Simulation summary

PBEsol0 run on Hf2N2O in C2/m finished: calculated smallest direct gap = 3.744 eV
DD-r2SCANH+SOC run on Li3Tl2Br5 in #12 finished: calculated smallest direct gap = 5.030 eV
r2SCANh run on Hg2SnGeP4 in I-4 finished: calculated smallest direct gap = 0.698 eV
HSE12s run on TiSiC2 in P-4m2, +2% uniaxial strain along [001] finished: calculated smallest direct gap = 0.911 eV